Calculated properties

| formula | symmetry | case | functional | surface energy per unit area [J m⁻²] |
|---|---|---|---|---|
| tetragonal Sc₂ZrCo₃ | P4/mmm, no. 123 | (110) slab, 8.8 Å thick film | r2SCAN meta-GGA | 1.96 |